Computed values

We ran DFT-r2SCAN on MoCr8 [I4/mmm] and found that its total magnetic moment per atom is 0.00 μB/atom.
We ran r2SCAN+U on Cu3Mn(SeO3)4 [P-1] and found that its total magnetic moment per atom is 0.10 μB/atom.
We ran DFT-r2SCAN on Ti4MoMn5 [P4/mmm] and found that its total magnetic moment per atom is 0.00 μB/atom.
When K2MnU3O12 [R-3m] is calculated with r2SCAN+U, the total magnetic moment per atom is 0.00 μB/atom.
When Rb3Ce2ThTe6 [C2/m] is calculated with r2SCAN+rVV10, the total magnetic moment per atom is 0.00 μB/atom.
When Li3Ag2NpS6 [C2/m] is calculated with DFT-r2SCAN, the total magnetic moment per atom is 0.00 μB/atom.
We ran DFT-r2SCAN on Mg15Mn [P-6m2] and found that its total magnetic moment per atom is 0.25 μB/atom.
When V3Al [P21/m] is calculated with DFT-r2SCAN, the total magnetic moment per atom is 0.00 μB/atom.
We ran DFT-r2SCAN on SrPuF5 [C2/c] and found that its total magnetic moment per atom is 0.00 μB/atom.
When YCoZn11 [C2/m] is calculated with DFT-r2SCAN, the total magnetic moment per atom is 0.00 μB/atom.
When PuIF [P4/nmm] is calculated with r2SCAN+rVV10, the total magnetic moment per atom is 0.00 μB/atom.
We ran r2SCAN+U on MnSeO4 [Pmn21] and found that its total magnetic moment per atom is 0.00 μB/atom.
When Sr2LaF8 [Immm] is calculated with DFT-r2SCAN, the total magnetic moment per atom is 0.09 μB/atom.
We ran DFT-r2SCAN on Cs2CuF5 [P4/mmm] and found that its total magnetic moment per atom is 0.00 μB/atom.
When Pu4C2Cl5 [Immm] is calculated with DFT-r2SCAN, the total magnetic moment per atom is 0.99 μB/atom.
We ran DFT-r2SCAN on Eu(BF4)2 [C2/m] and found that its total magnetic moment per atom is 0.64 μB/atom.
When SrAgF5 [C2/c] is calculated with DFT-r2SCAN, the total magnetic moment per atom is 0.00 μB/atom.
When AgSO4 [Pnma] is calculated with DFT-r2SCAN, the total magnetic moment per atom is 0.00 μB/atom.
We ran DFT-r2SCAN on Y6Ga2O [P21/c] and found that its total magnetic moment per atom is 0.44 μB/atom.
When Zr3Fe4As4 [Pm] is calculated with DFT-r2SCAN, the total magnetic moment per atom is 0.00 μB/atom.
We ran DFT-r2SCAN on Ti4BTe2 [I4/m] and found that its total magnetic moment per atom is 0.00 μB/atom.
When NiInTiSe3 [P21/m] is calculated with DFT-r2SCAN, the total magnetic moment per atom is 0.00 μB/atom.
We ran r2SCAN+U+rVV10 on K3VBr6 [R-3c] and found that its total magnetic moment per atom is 0.00 μB/atom.
When MnAu6Al2 [C2/m] is calculated with DFT-r2SCAN, the total magnetic moment per atom is 0.00 μB/atom.